* GaAgCaSb2 (P3m1), +1% equibiaxial strain in (0001): PBEsol average volume per atom 26 A^3/atom
* PtRu2Pd3Si3 (Amm2), +2% equibiaxial strain in (001): PBE average volume per atom 15 A^3/atom
* PtHfSe4 (P2/m), -0.8% equibiaxial strain in (100): MACE-MPA-0+D3(BJ) (machine-learned potential) E_strain 0.812 meV/atom, direction-averaged in-plane stress σ_ip (positive for tension) -0.713 GPa
* ZrSi5C3Ge3 (P3m1): PBEsol theoretical density 4.605 g/cm³, average nearest-neighbor distance 2.178 Å, a-axis length 3.053 Å, c 21.69 Å, average nearest-neighbor distance at the 10-coordinate Zr site 2.953 Å